First-principles data

| Compound | System | Method | Remark | Result |
|---|---|---|---|---|
| RuOF$_4$ + NH$_3$ → Ru(NH$_2$)(OH)F$_4$ (addition, gas phase) | - | transition-state theory with Eckart tunneling on PBE0-D3(BJ)//ωB97X-D3(BJ) | not checked against measurements; spin-contaminated; needs a change of spin, so may be far slower; may be far slower at low pressure | log10 k$_{HPL}$ (triplet pathway, T = 100 °C, k in cm³/molecule/s) -22.4; log10 k$_{HPL}$ (triplet pathway, T = 200 °C, k in cm³/molecule/s) -20.5; log10 k$_{HPL}$ (triplet pathway, T = 300 °C, k in cm³/molecule/s) -19.1; log10 k$_{HPL}$ (triplet pathway, T = 400 °C, k in cm³/molecule/s) -18.1 |
| bare m-HfO$_2$($\bar{1}$11) surface | ordered monolayer of the thiol C7H8S (R-SH → RS* + H*, R = benzyl, H* on a surface anion) | BEEF-vdW on rev-vdW-DF2 geometries | not checked against measurements; a small difference, which magnifies errors; at one density or more, protons moved, so the layer isn't quite the equation's product | ΔE$_{rxn}$ per additional molecule for a coverage change from 2.29 to 4.58 nm⁻² (exothermic if negative) -0.6 eV |